| formula | system | theory | remark | average nearest-neighbour bond length in cation plane 1 starting from the polarisation's positive face [Å] | average nearest-neighbour bond length in cation plane 2 starting from the polarisation's positive face [Å] | average nearest-neighbour bond length in cation plane 3 starting from the polarisation's positive face [Å] | average nearest-neighbour bond length in cation plane 4 starting from the polarisation's positive face [Å] | average nearest-neighbour bond length in cation plane 5 starting from the polarisation's positive face [Å] | average nearest-neighbour bond length in cation plane 6 starting from the polarisation's positive face [Å] |
|---|---|---|---|---|---|---|---|---|---|
| isolated slab with 6 metal-atom layers built from bulk ferroelectric Pca21 ZrO$_2$ in the (111) orientation | polar c axis, 1×2 supercell, 2 OH⁻ adsorbed on the positive surface and as many H⁺ on the negative surface per 92 Å² cell | r2SCAN+rVV10 | not checked against measurements | 2.152 | 2.148 | 2.149 | 2.148 | 2.147 | 2.125 |